Simulation summary

Q: What does r2SCAN on HSE06 geometries give for Ga on In's site next to interstitial F in bixbyite In2O3 (space group Ia-3) (charge 0, spin 1/2, on the In site with 6 O at a mean 2.18 Å, about C1 symmetry, nucleus: O with 1 Ga at 1.95 Å and 2 In at 2.24 to 2.32 Å, with the most spin)?
A: The ¹⁷O quadrupole coupling constant is -11.6 MHz and the atomic spin population (Voronoi partitioning) is 0.783 electrons.

Task: estimate the r2SCAN on HSE06 geometries result for a lithium–aluminum defect pair (Li_i–Al_Si) in alpha-quartz silica (charge +1, spin 1/2, about C1 symmetry, nucleus: O with 1 Si at 1.69 Å and 1 Al at 1.82 Å, with the most spin) (remark: HSE06, which gave the structure, may spread the hole too far).
Answer: ¹⁷O quadrupole coupling constant -9.07 MHz and atomic spin population (Voronoi partitioning) 0.596 electrons

Q: What does r2SCAN on HSE06 geometries give for Ga on Al's site next to La on Al's site in alpha-Al2O3 (space group R-3c) (charge -1, spin 1/2, about C1 symmetry, nucleus: O with 2 Al at 1.79 to 1.90 Å, 1 Ga at 2.12 Å and 1 La at 2.13 Å, 2.12 Å from the atom with the most spin) (remark: this charge is never the stable one)?
A: The ¹⁷O quadrupole coupling constant is 3.71 MHz and the atomic spin population (Voronoi partitioning) is 0.044 electrons.

Task: estimate the r2SCAN on HSE06 geometries result for a hydrogen–titanium defect pair (H_i–Ti_Hf) in polar orthorhombic hafnium oxide (space group Pca2_1, No. 29) (charge -3, spin 1, about C1 symmetry, nucleus: O with 2 Hf at 1.99 to 2.06 Å and 1 Ti at 2.21 Å, 2.21 Å from the atom with the most spin) (remark: the electron may be partly the host's own).
Answer: ¹⁷O quadrupole coupling constant 1.24 MHz and atomic spin population (Voronoi partitioning) 0.035 electrons